Simulation summary

Crystal, Symmetry, Case, Method, Remark, Result
rutile germania, -, "pair made of a vacancy on the O sublattice and a vacancy on the Ge sublattice, charge -1, spin 1/2, about Cs symmetry, nucleus: Ge with 6 O at 1.75 to 1.99 Å, 4.3 Å from the atom with the most spin", r2SCAN on HSE06 geometries, -, quadrupole coupling eQVzz/h of ⁷³Ge 24.5 MHz; net spin on the atom (in its Voronoi cell) -0.001 electrons
perovskite CaTiO3 with 1 Ca vacancy and 1 O vacancy in 8 formula units, -, "lowest arrangement found, stress-free, space group Pm, pseudocubic axes a ≤ b ≤ c, single domain at 0 K and fixed strain", DFT (LDA), "the same calculation in r2SCAN+rVV10 missed its lab check; functionals give different space groups; the cell is polar, so this may be a frozen ferroelectric's response; r2SCAN+rVV10 overestimates undoped CaTiO3's permittivity", permittivity between fields of ±1 MV/cm (along c) 119; polarization induced by 1 MV/cm (along c) 10.48 μC/cm²; energy density stored at 1 MV/cm (along c) 3.99 J/cm³
zincblende boron nitride, -, "Zr substitutional on B, q = +1, defect density 1×10²⁰ cm⁻³, without phonon-carrier scattering", HSE06 (partly with r2SCAN force constants) + T-matrix and Boltzmann transport, "the same calculation in r2SCAN missed its lab check on dopants that give free carriers; from a small supercell, whose images affect the defect strongly", mean phonon-defect scattering rate from the mass change alone (3 THz) 1.2 ns⁻¹; mean phonon-defect scattering rate from the mass change alone (4 THz) 5.2 ns⁻¹; mean phonon-defect scattering rate from the mass change alone (6 THz) 96 ns⁻¹; mean phonon-defect scattering rate from the mass change alone (8 THz) 620 ns⁻¹; mean phonon-defect scattering rate from the mass change alone (12 THz) 86 ns⁻¹; mean phonon-defect scattering rate from the mass change alone (16 THz) 62 ns⁻¹
electron-impact dissociative attachment of CF3COOH gas forming CF2C(O)OH and F⁻, -, parent molecule: trifluoroacetic acid, B2GP-PLYP-D3(BJ)//ωB97X-D3(BJ), not checked against measurements, thermochemical threshold energy at 0 K 1.60 eV
diamond (carbon), -, "H substitutional, q = -1, spin moment 2 μB, H relaxed off-site, defect density 1e20 cm⁻³, without phonon-carrier scattering", PBEsol (partly with r2SCAN force constants) + T-matrix and Boltzmann transport, "the same calculation in r2SCAN missed its lab check on dopants that give free carriers; leaves out scattering by the defect's spin or reorientation; from a small supercell, whose images affect the defect strongly", lattice thermal conductivity at 300 K (free paths limited by boundaries to 20 nm) 64.8 W/(m K); lattice thermal conductivity at 300 K (free paths limited by boundaries to 100 nm) 178 W/(m K); lattice thermal conductivity at 300 K (free paths limited by boundaries to 1000 nm) 398 W/(m K)
copper dialuminide, "I4/mcm, tetragonal", "C interstitial defect, P_CH4 = P_H2 = 1 bar, solid solution only, compounds not considered", RPBE on rescaled r2SCAN geometries, not checked against measurements, log10 of the solubility in C atoms per host atom (100 °C) -24.9; log10 of the solubility in C atoms per host atom (400 °C) -11.7; log10 of the solubility in C atoms per host atom (800 °C) -5.3
amorphous InGaZnO4 of low density (4.75 g/cm³), -, "In atom (bonded to 5 O; 3.46 Å from the defect) at an O vacancy holding one H (charge +1; as H on metal; the missing O was bonded to 2 In and 1 Ga; nearest metals Ga at 1.8 Å, In at 2.3 Å, In at 2.7 Å, Zn at 3.2 Å and In at 3.5 Å)", DFT-r2SCAN, "not checked against measurements; a learned potential made the glass; without the cell's charged background, about 0.2 eV higher per unit of positive charge; with the core hole its sign may differ", initial-state In 1s binding-energy shift (relative to its element's mean in the defect-free film) 0.19 eV; initial-state In 1s binding-energy shift (relative to the same atom without the defect) 0.15 eV
an antiparallel bilayer of SnSe2 in AbC AcB stacking, -, "at -2% biaxial strain, sites lettered from the bottom, anions in capitals", HSE06 on r2SCAN+rVV10 geometries, not checked against measurements, computed band gap 1.22 eV
CH2C(O)CHC(CH)O on the (111) surface of platinum, -, -, r2SCAN+rVV10//rev-vdW-DF2, the same calculation in rev-vdW-DF2 missed its lab check, "formation energy (against CH4(g), H2O(g) and H2(g)) 6.42 eV"
Al(CH3)F on the Al/Ni-terminated (110) surface of NiAl, -, -, optB88-vdW//rev-vdW-DF2, the same calculation in rev-vdW-DF2 missed its lab check, "formation energy (against Al(s), CH4(g), HF(g) and H2(g)) -2.29 eV"
phosphosilicate glass with one P to eight Si (modelled as Si32P4O74), -, "reaction Si-O + HF → Si-F + H-O of one molecule with one Si-O bond, mean over 3 typical bonds", rev-vdW-DF2 on r2SCAN+rVV10 geometries, "barely checked against measurements; the glass is a bond-switching model; probably about 0.2 eV too low, to judge by coupled cluster on molecules; at some sites a higher saddle may lie on the way", transition-state energy (relative to the free gas and the empty glass) 1.15 eV; activation barrier (from the molecule's lowest state beside the bond) 1.59 eV
CH3C(CH3)NH(ads) → CH3C(CH3)N(ads) + H(ads) on the Mo(110) surface, -, -, rev-vdW-DF2, -, N-H distance in the transition state (breaking bond) 1.37 Å; magnitude of the transition state's imaginary frequency (rigid slab) 1142 cm-1; net Bader charge on the adsorbate in the transition state -0.87 e; zero-point correction to the forward barrier -0.17 eV